Computed values

With r²SCAN, we obtain for tetragonal La2TiRh4Si3 (space group P-4m2) a magnitude of the Ti quadrupole coupling constant of 19.6 MHz and a position of the highest-frequency peak in the titanium NQR spectrum of 4.20 MHz.

With r²SCAN, we obtain for rhombohedral BaNi2Ga (space group R-3m) a magnitude of the Ni quadrupole coupling constant of 17.8 MHz, a position of the highest-frequency peak in the nickel NQR spectrum of 8.92 MHz, an electric field gradient V_zz at Ga of 13.2 ×10²¹ V/m², a Ga quadrupolar asymmetry parameter η_Q of 0.00, a magnitude of the Ga quadrupole coupling constant of 54.4 MHz and a position of the highest-frequency peak in the gallium NQR spectrum of 27.2 MHz.